Simulation summary

We ran r²SCAN on the orthorhombic CoLaSi2 (1 0 1) surface (Cmcm) and found that its electron work function is 3.65 eV. When the orthorhombic CuRhTa (1 3 0) surface (Cmcm) is calculated with r²SCAN, the electron work function is 4.35 eV. We ran r²SCAN on the orthorhombic Co3Si (2 2 1) surface (Cmcm) and found that its electron work function is 4.95 eV. We ran r²SCAN on the monoclinic Fe6SiB (1 0 -1) surface (P21/m) and found that its electron work function is 4.24 eV. We ran r²SCAN on the tetragonal AlCo4Fe2Ge (0 0 1) surface (P4/mmm) and found that its electron work function is 4.25 eV. When the hexagonal CrBa3S5 (10-10) surface (P63/mcm) is calculated with r²SCAN, the electron work function is 1.93 eV. We ran r²SCAN on the orthorhombic Ru3TiO8 (0 1 0) surface (Immm) and found that its electron work function is 5.96 eV. When the tetragonal CoY2N2 (2 1 1) surface (I4/mmm) is calculated with PBEsol, the electron work function is 2.52 eV. When the orthorhombic Mn2C (1 2 0) surface (Pnnm) is calculated with r²SCAN, the electron work function is 4.15 eV. We ran r²SCAN on the orthorhombic Co3Mn2CrB3 (3 1 1) surface (Pmma) and found that its electron work function is 4.75 eV. When the rhombohedral Mn2Ti4Sc (10-11) surface (R-3m) is calculated with r²SCAN, the electron work function is 3.25 eV. We ran r²SCAN on the hexagonal AlNi3Si2 (21-31) surface (P6/mmm) (without spin polarization) and found that its electron work function is 4.69 eV.